Computed values

Q: What does VASP (PBEsol with hybrid band edges) give for SnSe with Na impurities at 10^18.56 cm⁻³, grown at 300 °C under conditions corresponding to 1 on a scale from anion-poor (0) to anion-rich (1) (remark: an upper limit)?
A: The log10 of the number of compensating elementary charges per cm³ is 12.

Task: estimate the HSE06+D3 result for ZrNF (P-421m).
Answer: computed energy gap 3.11 eV

Q: What does PET-MAD, on a structure that it relaxed and DFT didn't give for the (001) tetragonal Rh<sub>2</sub>GaTe surface (No. 129)?
A: The E<sub>ads</sub>(O) (MLIP relaxation and energy) is 2.33 eV, the OH adsorption energy from relaxation with a machine-learned potential is 1.37 eV and the oxygen adsorption energy minus OH adsorption energy, relaxed and evaluated with a machine-learning interatomic potential is 0.96 eV.

Task: estimate the r²SCAN result for ErNi2B2 (#15).
Answer: heat of formation -0.62 eV atom⁻¹

Q: What does r²SCAN give for Ir3In3B (P-62m)?
A: The magnetization M is 0.00 Bohr magnetons per atom.

Task: estimate the GGA-PBE result for cubic NiPtAl<sub>2</sub> (No. 225).
Answer: volume per atom 13.5 Å³ per atom

Q: What does r²SCAN give for monoclinic PbPaF<sub>7</sub> (No. 11)?
A: The magnetization M is 0.00 Bohr magnetons per atom.

Q: What does r²SCAN give for orthorhombic UAl<sub>2</sub>Si<sub>2</sub> (No. 65)?
A: The largest site-resolved magnetic moment is 2.03 Bohr magnetons, the μ<sub>0M</sub> is 0.00 T, the magnitude of the spin polarisation of the Fermi-level density of states is 0.0 % and the energy advantage of parallel spin alignment over the best alternative arrangement is -61 meV per magnetic atom.

Task: estimate the r²SCAN+rVV10 result for monoclinic SnSiS<sub>3</sub> (No. 15).
Answer: volume per atom 23.3 Å³ per atom

Task: estimate the r²SCAN result for monoclinic Hf<sub>5</sub>Ir<sub>2</sub>Pt<sub>9</sub> (No. 12).
Answer: volume per atom 16.3 Å³ per atom

Q: What does r²SCAN ΔSCF with a full core hole give for the H–Si–CH<sub>2</sub>–Si–Br dimer under +1% strain?
A: The right-atom Si 2p core level shift is 1.12 eV.

Q: What does GW (G0W0 from r²SCAN) give for rhombohedral MgAl<sub>2</sub>Se<sub>2</sub>S<sub>2</sub> (No. 166) (start: r²SCAN)?
A: The computed energy gap is 2.56 eV.